We ran HSE on AlGeO3 (P-31m, #162) and found that its ΔHf is -2.3 eV/atom. We ran r²SCAN on SrSCl (Immm) and found that its ΔHf is -2.2 eV/atom.